First-principles data

| formula | space group | system | theory | remark | result |
|---|---|---|---|---|---|
| bare Rh(111) | - | surface Rh atom (bonded to 9 Rh, and to Co of the adsorbate; level with the adsorbate-free surface's top heavy atom; one of 3 alike) beside the adsorbed product of the step Co(C5H5)(CO)* → Co(C5H5)* + CO* (earlier: CoCp(CO)2 dissociates at its bond to CO), coverage 1.01 per nm² | PBEsol ΔSCF on r2SCAN+rVV10 geometries | its lab check passed, but had no case like this; may be in another magnetic state; the product may have lower forms | Rh 3d5/2 binding energy (referenced to the Fermi level, calibrated to one measured line) 306.95 eV; Rh 3d5/2 BE shift from the substrate signal -0.26 eV |
| Al(111) (clean surface) | - | surface Al atom (bonded to 6 Al, and to Cl of the adsorbate; 0.4 Å above the adsorbate-free surface's top heavy atom; one of 2 alike) beside reacted Cl2 (split into 2 × Cl (on Al)), adsorbate coverage of 0.91 per nm² | r2SCAN+rVV10 | other products may be lower | shortest Al–Al bond 2.85 Å; d_max(Al–Al) 2.86 Å; Al–Cl(ads) bond length 2.18 Å |
| reaction MoCp2Cl2* → MoCpCl2* + (Cp)* on Mo(110) precovered with 11.4 H per nm² | - | A = 1.75 nm² | harmonic transition-state theory on r2SCAN+rVV10//rev-vdW-DF2 | the same calculation in rev-vdW-DF2 missed its lab check on clean surfaces' barriers; an adsorbed state may be short-lived; DFT didn't follow the whole path; may be too fast, as any rise to the separated fragments isn't counted | log₁₀ of the forward rate constant kf (s⁻¹) at 200 °C -2.0; log₁₀ of the forward rate constant kf (s⁻¹) at 300 °C 0.5; log₁₀ of the forward rate constant kf (s⁻¹) at 400 °C 2.3 |
| amorphous In-Ga-Zn-O (In:Ga:Zn = 2:3:1) | - | O atom (bonded to 1 In and 2 Ga; 3.01 Å from the defect) at an O vacancy (charge +2; the missing O was bonded to 4 In; nearest metals In at 2.2 Å, In at 2.4 Å, In at 2.6 Å, Ga at 2.7 Å and In at 2.8 Å) | r2SCAN meta-GGA | not checked against measurements; a learned potential made the glass; without the cell's charged background, about 0.2 eV higher per unit of positive charge; with the core hole its sign may differ | ΔEB(O 1s, initial state) with respect to the pristine-film O average 0.41 eV; ΔEB(O 1s, initial state) with respect to the same site in the defect-free cell 0.10 eV |
| the aqueous cleavage of the Si-N bond of Si(NH2)F2-N(SiH3)2 (a cluster model of silicon nitride) by OH⁻ with N(CH3)4⁺ | - | 3 further explicit waters, etchant at 1 mol/L, its parts already together, an alternative to the lowest path found, associative path | ωB97M-V/C-PCM//B3LYP-D4 | this method missed its lab check; ωB97M-V's Si-N barriers are far below those from measured etch rates | ΔG‡(25 °C, largest rise from reactants or any earlier minimum) 76.5 kJ mol⁻¹ |
| argutite (GeO2) | - | N dopant on an O site, N↑ − N↓ equivalent to 0 μB at q = +3 and 1 μB at q = +2 | HISS | it has rearranged away from the named sites; one charge is never the lowest (negative U); the same atoms are lower as another defect; a lower electronic state was found; from an extrapolated curve; such values missed their lab check | energy released on relaxing charge state +2 from the equilibrium geometry of charge state +3 to its own 5.65 eV |
| α-cristobalite SiO2 (101) slab, OCH3 coverage 4.9 nm⁻² | - | etch step (*O)3Si(OCH3) + HF(g) + HF(g) → (*O)3SiF + CH3OH(g) + HF(g) (HF replacing OCH3, with a second HF as the proton's relay), in-plane cell area of 1.63 nm² | transition-state theory on rev-vdW-DF2//r2SCAN+rVV10 | r2SCAN+rVV10 missed its lab check on barriers | log10 k (k in s⁻¹, reaction from the adsorbed state, 25 °C) -4.4; log10 k (k in s⁻¹, reaction from the adsorbed state, 250 °C) 2.0; log10 k (k in s⁻¹, reaction from the adsorbed state, 600 °C) 5.3 |
| EtOH adsorbed on bare amorphous HfO2 | - | coverage 0.84 per nm², reacted: split into C2H5O (on Hf) and H (on O), 1 O-H bond opened | r2SCAN+rVV10 | not checked against measurements; one small patch, and a learned potential made the glass; other products may be lower | E_ads for reactive adsorption from the gas phase (negative if exothermic) -2.11 eV |
| Pt2Al3 | P-3m1 | interstitial O, having pushed one Pt off its site | r2SCAN meta-GGA | - | Δr(O, nearest ideal Pt site) 1.38 Å |
| first transition state in the aqueous oxidation of the Si-Si bond of Si(OH)F-Si on an edge of a ten-atom cage cut from silicon and capped with H, as on a (100) face (a cluster model of silicon) by H2O2 with NH3 | - | 3 further explicit waters, etchant at 1 mol/L, its parts already together, multistep oxidation; at this point: Si-O forms and H transfer | B3LYP-D4/C-PCM | - | length of the Si–Si bond to the leaving group 2.356 Å; abs(ν_imag) 83 cm-1; Si···O distance for the bond being formed 2.386 Å; bond angle between the attacking and departing groups 82 ° |
| ZnO | - | Cu dopant on a Zn site paired with a Na dopant on a Zn site, charge -1, Cs symmetry, atom: the defect's Na, with 4 O as neighbours | r2SCAN meta-GGA | - | on-site force constant along the stiffest axis (all other atoms fixed) 6.71 eV/Å²; on-site force constant along the intermediate principal axis (all other atoms fixed) 6.49 eV/Å²; on-site force constant along the softest direction (all other atoms fixed) 6.27 eV/Å² |
| BN | P63/mmc | layered hexagonal structure, in shear on (0001) along [1-100], other stresses relaxed | r2SCAN+rVV10 | - | energy increase ΔE relative to the unsheared crystal at 1.4% shear strain 0.0 meV atom⁻¹; energy increase ΔE relative to the unsheared crystal at 3.5% shear strain 0.2 meV atom⁻¹; energy increase ΔE relative to the unsheared crystal at 5.2% shear strain 0.4 meV atom⁻¹; energy increase ΔE relative to the unsheared crystal at 6.1% shear strain 0.6 meV atom⁻¹; energy increase ΔE relative to the unsheared crystal at 7% shear strain 0.7 meV atom⁻¹; energy increase ΔE relative to the unsheared crystal at 8.2% shear strain 1.0 meV atom⁻¹ |